Calculated properties

* the gas-phase reaction Si(CH3)3(OC(CH3)(CHC(CH3)(O))) → Si(CH3)3(OH) + CH3C(O)CHCCH2: r2SCAN-D4//PBE0-D3(BJ) (remark: the same calculation in ωB97M-V missed its lab check on main-group barriers) ΔH‡(298 K), single step 292.3 kJ mol⁻¹
* gas-phase reaction Zr(NEtMe)4 → ZrH(NEtMe)3 + MeN=CHMe: r2SCAN-D4//PBE0-D3(BJ) (remark: not checked against measurements; the saddle lies below the separated products) one-step activation enthalpy at 298 K 150.7 kJ mol⁻¹
* addition reaction MoO2I2 + H2O → MoO(OH)2I2 in the gas phase: PW6B95-D3(BJ)//ωB97X-D3(BJ) (remark: not checked against measurements) ΔH‡(298 K) relative to separated reactants on the singlet surface 73.0 kJ mol⁻¹
* gas-phase reaction Ru(cyclo[CHCHCHCHN])(EtCp) + Si(OH)(NH2)3 → Ru(OSi(NH2)3)(EtCp) + cyclo[CHCHCHCHNH], second reactant: a molecular model of a silanol on nitride; surface modeled: silicon nitride: r2SCAN-D4//ωB97X-D3(BJ) (remark: not checked against measurements; the saddle lies below the separated products; another of the model's groups binds in the highest saddle, which may lie too low; part of the path wasn't followed, so the barrier may be higher) ΔH‡(298 K) relative to separated reactants on the singlet surface 59.2 kJ mol⁻¹
* gas-phase oxidative addition of HCl to CoCl2 to form CoHCl3: PW6B95-D3(BJ)//ωB97X-D3(BJ) (remark: the same calculation in ωB97M-V missed its lab check on activation energies; the saddle lies below the product; spin-contaminated) 298 K activation enthalpy for the doublet channel measured from the separated-reactant asymptote 203.2 kJ mol⁻¹
* gas-phase oxidative addition of H2 to CuI to form CuH2I: PW6B95-D3(BJ)//ωB97X-D3(BJ) (remark: the same calculation in ωB97M-V missed its lab check on activation energies) activation enthalpy at 298 K relative to the separated reactants on the triplet surface 314.9 kJ mol⁻¹
* the gas-phase reaction Ga(iPr)3 + HF → Ga(iPr)2F + C3H8: PBE0-D3(BJ) (remark: not checked against measurements; the barrier from the reactants' complex may be much higher) one-step barrier height in enthalpy at 298 K with respect to the free reactants 3.8 kJ mol⁻¹, entropic term ΔS‡ of the one-step barrier at 298 K and 1 bar, measured from separated reactants -140 J/(mol K)
* gas-phase reaction PH2(NEt2) → PH + HNEt2: ωB97M(2)//PBE0-D3(BJ) (remark: not checked against measurements; the products need a change of spin) one-step activation enthalpy at 298 K 212.3 kJ mol⁻¹
* gas-phase reaction Ni(EtCp)2 → NiH(EtCp) + cyclo[C(CHCH3)CHCHCHCH]: PBE0-D3(BJ)//ωB97M-V (remark: the same calculation in ωB97M-V missed its lab check on main-group barriers; the saddle lies below the separated products; a bond opens before this saddle, over an unknown barrier) ΔH‡(298 K), single step 223.6 kJ mol⁻¹
* gas-phase reaction MoOF3 + H2 → Mo(O)HF2 + HF: PBE0-D3(BJ) (remark: not checked against measurements) one-step barrier height in enthalpy at 298 K with respect to the free reactants 82.2 kJ mol⁻¹, entropic term ΔS‡ of the one-step barrier at 298 K and 1 bar, measured from separated reactants -128 J/(mol K)
* the gas-phase protolysis TaCl5 + HI → TaCl4I + HCl: ωB97M-V//ωB97X-D3(BJ) (remark: this method missed its lab check on activation energies) ΔH‡(298 K) relative to separated reactants on the singlet surface 30.6 kJ mol⁻¹
* WCl5 + SiH2I2 → WCl4I + SiH2ClI (gas-phase ligand exchange): ωB97M-V//ωB97X-D3(BJ) (remark: not checked against measurements; strong spin-orbit coupling is left out) 298 K activation enthalpy for the doublet channel measured from the separated-reactant asymptote 52.6 kJ mol⁻¹
* the gas-phase reaction AlCl2(OtBu) → AlCl2(OH) + Me2C=CH2: ωB97M-V//PBE0-D3(BJ) (remark: not checked against measurements) one-step activation enthalpy at 298 K 232.4 kJ mol⁻¹, G_TS − G_reactants at 298 K and 1 bar, single step 229 kJ mol⁻¹, G_TS − G_reactants at 500 K and 1 bar, single step 227 kJ mol⁻¹, G_TS − G_reactants at 700 K and 1 bar, single step 225 kJ mol⁻¹
* gas-phase reaction Hf(N(CH3)2)3Cp → Hf(CH3NCH2)(N(CH3)2)Cp + HN(CH3)2: PBE0-D3(BJ) (remark: the same calculation in ωB97M-V missed its lab check on main-group barriers; the saddle lies below the separated products) ΔH‡(298 K), single step 126.2 kJ mol⁻¹, entropy of activation at 298 K and 1 bar for a single step -21 J/(mol K)
* MoF5 + SiH2Cl2 → MoClF4 + SiH2ClF (gas-phase ligand exchange): PBE0-D3(BJ)//ωB97X-D3(BJ) (remark: not checked against measurements) 298 K activation enthalpy for the doublet channel measured from the separated-reactant asymptote 13.2 kJ mol⁻¹
* the gas-phase reaction HN(CH3)2 + cyclo[OSiH2OSiH2OSiH2OSiH2] → CH3N(CH3)SiH2OSiH2OSiH2OSiH2OH, second reactant: a molecular model of a siloxane ring of four Si; surface modeled: silica: PW6B95-D3(BJ)//ωB97X-D3(BJ) (remark: not checked against measurements) ΔH‡(298 K) relative to separated reactants on the singlet surface 83.9 kJ mol⁻¹